* Sr2HfSnO6 [No. 14]: DFT (r2SCAN) average Bader volume of Sr 16.2 Å³, average Bader volume of Hf 9.7 Å³, average Bader volume of Sn 9.6 Å³, average Bader volume of O 13.8 Å³
* Sn2Bi [Fmmm]: r2SCAN+rVV10 ρλ along the worst axis 12.0 ×10⁻¹⁶ Ω m²
* RbBeSnCl5 [No. 15], Mössbauer hyperfine parameters of 119Sn: r2SCAN+rVV10 δ(Sn) relative to CaSnO3 or SnO2 4.37 mm/s, tin quadrupole splitting Δ 0.97 mm/s, principal component of the electric field gradient at the tin site -11.5 ×10²¹ V/m², EFG asymmetry parameter η at the Sn site 0.30
* Ti8O13 [No. 148]: r2SCAN+U net spin moment 0.0 μB/atom
* SrCa2LaRu [P4/mmm]: DFT (r2SCAN) magnetisation μ0M 0.046 T, degree of spin polarisation at the Fermi energy -5 %
* Na2CaCeTe4 [No. 10]: r2SCAN+rVV10 energy offset between the first and second valence bands 0.00 eV
* Na3ScAl2Se6 [No. 12]: r2SCAN + spin-orbit coupling VB spin splitting 0.00 meV, linear-in-k valence-band spin-splitting parameter 0.00 eV Å, conduction-band spin splitting 0.00 meV, spin-splitting coefficient α for conduction electrons 0.00 eV Å
* Sr2NiZn3 [No. 25]: DFT (r2SCAN) ρλ along the worst axis 18.6 ×10⁻¹⁶ Ω m²